Computed values

| Formula | Space group | Case | Theory | E_strain [meV per atom] | Applied uniaxial stress (σ > 0 for tension) [GPa] |
|---|---|---|---|---|---|
| Ag₃TeSe₄ | Cmmm, orthorhombic | under uniaxial strain of -0.5% in the [001] direction | DFT-PBEsol | 0.086 | -0.263 |